Computed values

(101) face of alpha-cristobalite SiO2 carrying 4.9 hydroxyls per square nanometre as single silanols, surface O atom (bonded to Si, and to Ta of the adsorbate; 0.3 Å below the adsorbate-free surface's top heavy atom) beside the adsorbed product of the step O-TaCl4* + SiH4 → O-TaHCl3* + SiH3Cl (earlier: TaCl5 binds at O-H and loses Cl as HCl), θ = 0.61 nm⁻²
functional: HSE06 ΔSCF on r2SCAN+rVV10 geometries
remark: its lab check passed, but had no case like this; the product may have lower forms
core-level O 1s binding energy (from the vacuum level of the adsorbate-free surface, calibrated to one measured line): 537.63 eV
core-level O 1s binding-energy shift (relative to the substrate's own line): -0.32 eV